DFT results

## β-trisilicon tetranitride, aluminum at an interstitial site (Al$_{i}$), defects of charge +3 at 1×10²⁰ cm⁻³, no scattering by free electrons or holes, mean over crystal directions
r2SCAN + T-matrix and Boltzmann transport results
remark: this method missed its lab check on dopants that give free carriers; the defect's scattering is probably a little low; this method makes the pure crystal's conductivity far too high
defect-induced thermal resistivity at 300 K: 3.8 m K/kW